Mg3Pd12Al in P4/mmm, no. 123, neutral Mg-on-Pd antisite (site 5 of 5), calculated in a cell of 32 atoms by r²SCAN => mean outward shift of the defect site's first shell of neighbours 0.021 Å, largest shift of a host atom 0.181 Å
Li3TaSSe3 in R3m, no. 160, Cl replacing Se, sublattice concentration 1/12 by GGA-PBEsol => calculated widest gap near the Fermi level 2.210 eV, calculated gap between filled and empty levels 0.317 eV
LaZnSi(11-20) surface in P-6m2, no. 187, thickness t = 16.7 Å by AM05 => density of states within about 0.2 eV of the Fermi level 0.841 states/eV per atom
Ta5Ru6Cu(001) surface in Immm, no. 71, thickness t = 13.1 Å by GGA-PBEsol (remark: doubtful) => density of states within about 0.2 eV of the Fermi level 0.653 states/eV per atom
BaAg2VSe2S2 in C2 by GGA-PBEsol => magnetic moment 0.13 μB/atom
ZrVGe in I4/mmm by PBEsol+SOC => density of states within about 0.2 eV of the Fermi level 0.579 states/eV per atom
Au2Cu8Ge in C2/m, (110) surface, 9.6 Å film by HISS => calculated band gap 0.00 eV
Co6AgCu7 in Amm2 by PET-OMat-S (machine-learned potential) => shear modulus (Hill average) 47.46 GPa, Young's modulus (Hill average) 129.1 GPa, Poisson's ratio (Hill average) 0.360
VGeO4 in I41md, no. 109 by GGA-PBEsol => formation energy -2.05 eV/atom
Y6RuI10 in P-1, no. 2, neutral Ar in an interstitial position, calculated in a cell of 34 atoms by HSE => calculated widest gap near the Fermi level 1.604 eV, calculated gap between filled and empty levels 0.640 eV
LaPdIn in P-62m, (10-10) surface, 13.1 Å film by GGA-PBEsol => work function 2.87 eV
Be6NiZn in R-3m, (11-20) surface, 7.3 Å film by HSE => density of states within about 0.2 eV of the Fermi level 0.208 states/eV per atom